DFT results

DFT-HSE06 gives Sr3BiN (Pm-3m) a B (HSE06) of 47 GPa, a HSE06 shear modulus G of 40 GPa and a modulus of elasticity (HSE06) of 93 GPa. DFT-HSE06 predicts that rubidium metaarsenite (Pbcm) (remark: relaxed again to a volume 9% larger than its try's) has a B (HSE06) of 17 GPa, a HSE06 shear modulus G of 10 GPa and a modulus of elasticity (HSE06) of 25 GPa. DFT-HSE06 gives Cd5Rh2 (Pbam) a B (HSE06) of 98 GPa, a HSE06 shear modulus G of 33 GPa and a modulus of elasticity (HSE06) of 90 GPa. DFT-HSE06 predicts that Cu7S4 (Pnma) has a B (HSE06) of 80 GPa, a HSE06 shear modulus G of 19 GPa and a modulus of elasticity (HSE06) of 54 GPa.